trigonal Li6OTe2 (space group P-3m1) by DFT-PBEsol -> static εr 16.1
cubic Cs3SeO4H (space group P-43m) by DFT (LDA) -> static εr 6.5
orthorhombic Al4TiSnO10 (aluminum titanium tin oxide) (space group Amm2) by DFT-PBEsol -> static εr 14.5
BaSrTe2 (space group P4/mmm) by r²SCAN+D3(BJ) -> static εr 11.4
scheelite SrWO4, uniaxial strain ε = -0.8% along [110] by DFT (r2SCAN) -> static εr 8.7 [experiment: unstrained SrWO4 (scheelite, I41/a): static permittivity = 8.1 (ceramic, microwave frequency)]
tetragonal BaYF5 (barium yttrium fluoride) (space group P4/mmm), under biaxial strain of -2.25% in the (001) plane, other dimensions fixed by DFT (r2SCAN) -> static εr 10.1
monoclinic PbSn2ZnSe4 (lead tin zinc selenide) (space group Cm) by DFT-PBEsol (remark: doubtful) -> static εr 39.4
LiZnSH (space group R-3m) by DFT (r2SCAN) -> static εr 21.8
orthorhombic Rb2Li2MgZnSe4 (space group C222) by DFT-PBEsol -> static εr 9.9
rhombohedral CsScSeTe (space group R3m) by DFT (r2SCAN) -> static εr 14.5
tetragonal LaAgMo2O8 (lanthanum silver molybdenum oxide) (space group I-4), under biaxial strain of +3% in the (001) plane, other dimensions fixed by DFT (r2SCAN) -> static εr 15.9
Ag2TlBiCl6 (space group R3), +2% biaxial strain in the (0001) plane by DFT-PBEsol -> static εr 14.6
Cs2BaCd2Se4 (space group C2/m), +2.4% uniaxial strain along [100] by DFT-PBEsol -> static εr 11.2
tetragonal MgLa2SiO6 (space group I4/m), under biaxial strain of +2.4% in the (001) plane, other dimensions fixed by DFT (r2SCAN) -> static εr 32.0
Rb3KBr4F4 (space group Amm2) by DFT (r2SCAN) -> static εr 8.2
BaSb2Al2O7 (space group R32), -1.2% uniaxial strain along [11-20] by DFT (r2SCAN) -> static εr 8.1